First-principles data

crystal; symmetry; system; theory; remark; result
am-Ta2O5 with a surface OH concentration of 4.7 per nm²; -; "Ti atom (in C6H15O3Ti; bonded to 3 O, and to 3 O of the surface) of the adsorbed product of the step O-Ti(OiPr)3* + H2O → O-Ti(OH)(OiPr)2* + iPrOH (earlier: Ti(OiPr)4 binds at O-H and loses OiPr as iPrOH), adsorption density 0.79 nm⁻²"; HSE06 ΔSCF on r2SCAN+rVV10 geometries; "its lab check passed, but had no case like this; one small patch, and a learned potential made the glass; the surface is metastable, as it has a lower form; its calibration, in a metal, may not carry over; the product may have lower forms; less sure for a transition metal in a compound"; binding energy Eb of the titanium 2p3/2 level with respect to the vacuum level of the surface without adsorbates (calibrated to one measured line) 462.43 eV
cubic ordered Ga0.25Al0.75P; P-43m; C_Ga center, chemically ordered alloy; DD-RSH-CAM; "a charge may not be stable; this method missed its lab check"; "(0/+1) donor level above the valence band 1.79 eV; (0/+1) donor level below the conduction band 0.67 eV; (-1/0) acceptor level above the valence band 1.93 eV; (-1/0) acceptor level below the conduction band 0.53 eV"
C_O near the interface of an a-SiO2 layer on a-InGaZnO4 (model #2); -; 1.9 Å into the a-InGaZnO4 from interface 1; HISS; "one site in one model; shallow levels aren't counted; includes a wider rearrangement of the stack"; stable charge state q for any EF in the a-InGaZnO4 gap 6 e
diamond-cubic Ge; -; Nb_Ge center, charge-neutral, 1 unpaired spin, Nb relaxed off-center to an interstitial-like position next to a vacancy; r2SCAN meta-GGA; rough, as its electronic state depends on the k-points; Nb off-site displacement Δr 2.24 Å
α-cristobalite SiO2(101) with 4.9 single silanols per nm²; -; "reaction O-GaMe2* + AcOH → O-GaMe(OAc)* + CH4 (co-reactant's ligand exchange; following O-H* + GaMe3 → O-GaMe2* + CH4; the grafted Ga is bonded to one O and one OH of the surface), 1.63 nm² cell"; transition-state theory on rev-vdW-DF2//r2SCAN+rVV10; r2SCAN+rVV10 missed its lab check on barriers; "log10 reaction rate (s⁻¹ per free site, from the gas, 1 Torr, 100 °C) 3.6; log10 reaction rate (s⁻¹ per free site, from the gas, 1 Torr, 200 °C) 2.9; log10 reaction rate (s⁻¹ per free site, from the gas, 1 Torr, 300 °C) 2.4; log10 reaction rate (s⁻¹ per free site, from the gas, 1 Torr, 400 °C) 2.1; log10(k/s⁻¹) from the adsorbed state at 100 °C 4.1; log10(k/s⁻¹) from the adsorbed state at 200 °C 5.9"
O vacancy with added 2 H near the interface of SiO2 on Si0.75Ge0.25(110) strained to Si; -; 0.3 Å into the a-SiO2 from interface 1; HSE06 hybrid DFT; "one site in one model; a metastable level; the passivant doesn't stay bonded at the defect; this method missed its lab check"; (+2/+1) charge transition level above the VBM of Si0.75Ge0.25 0.46 eV
amorphous gallium-zinc oxide (5:1 Ga:Zn); -; "O atom (bonded to 1 Ga and 2 Zn; 3.85 Å from the defect) at an O vacancy holding two H (charge +2; as one H on metal and a hydroxyl; the missing O was bonded to 3 Ga; nearest metals Ga at 1.6 Å, Ga at 2.6 Å, Ga at 3.0 Å, Ga at 3.3 Å and Ga at 3.3 Å)"; r2SCAN meta-GGA; "not checked against measurements; a learned potential made the glass; without the cell's charged background, about 0.2 eV higher per unit of positive charge; with the core hole its sign may differ"; "initial-state O 1s core-level shift (CLS) from the mean O binding energy in the defect-free film -0.12 eV; O 1s binding energy shift in the initial-state approximation, relative to the same atom without the defect 0.19 eV"
hexagonal 2H-WSe2 (P63/mmc) with W sites 4.17% occupied by V (6.7×10²⁰ dopants/cm³); -; bulk layered compound, periodic impurities in the neutral charge state, lattice vectors from r2SCAN+rVV10 before doping, SOC off; r2SCAN on r2SCAN+rVV10 geometries; not checked against measurements; "doped-to-undoped band velocity ratio at the Fermi surface, corrected for supercell band folding 0.92; unfolded-band spectral weight at kF 81 %; contribution of vanadium orbitals to the band on the Fermi surface (FS) 14 %; projected weight of the undoped band on the atom to be replaced, at the Fermi surface 3.1 %"
amorphous InGaZnO4 surface model (OH coverage = 6.9 nm⁻²); -; band of the antisymmetric deformation of CH3 bonded to Ga (4 modes per cell) at the reacting site before the step O-GaMe2* + H2O → O-GaMe(OH)* + CH4 (earlier: GaMe3 binds at O-H and loses Me as CH4), 1.2 nm² supercell; DFT (PBEsol); "not checked against measurements; one small patch, and a learned potential made the glass; noisy force constants"; per-cell infrared absorption intensity for light polarized normal to the surface 3.3 km/mol
Sr-Ge codoped zincblende AlN with 8.33% and 8.33% of the cations replaced, respectively; -; fully relaxed, single Al40Sr4Ge4N48 SQS; DFT-LDA; not checked against measurements; energy relative to the wurtzite phase 26.5 meV per formula unit
Ca/Hf co-doped rocksalt Al0.67Sc0.33N with 4.17% Ca and 4.17% Hf on the cation sites; -; fully relaxed, single Al28Sc16Hf2Ca2N48 SQS; r2SCAN+rVV10; the same calculation in HSE06 missed its lab check; theoretical electronic band gap (counting any defect levels) 1.36 eV
NH2NH on Rh(111) in the presence of preadsorbed Cp (1.3 × 10¹⁴ cm⁻²); -; 1.57 nm² surface supercell; rev-vdW-DF2; this method missed its lab check on clean surfaces; ΔE_form (ref. NH3(g) and H2(g)) 0.67 eV